Simulation summary

formula; case; theory; remark; result
H transport along the Σ9 (221)[1-10] symmetric tilt GB in bcc Mo; -; RPBE; the same calculation in r2SCAN missed its lab check; "H interstitial migration barrier along [1-10] 0.50 eV; H interstitial migration barrier along [11-4] 0.67 eV"
H interface diffusion at the Mo(110) ∥ TiN(111) CSL interface (Ti termination); 14:13 supercell match, relative rotation 0.8°, with the strain (0.2% and -2.7%) applied to TiN; r2SCAN; "this method missed its lab check; an idealized interface"; "H interstitial migration barrier along [-111] 0.64 eV; H interstitial migration barrier along [1-12] 0.64 eV"